Within optB86b-vdW, the (11-20) surface of FeNiTe2 (space group P-3m1) (7.8 Å film) (remark: doubtful) is found to have an electron work function of 4.4 eV.
A two-dimensional crystal of Ge2SbAlSe5 (space group P3m1, no. 156) (2L) was studied in DFT-PBEsol (remark: doubtful), where its electron work function equals 3.9 eV.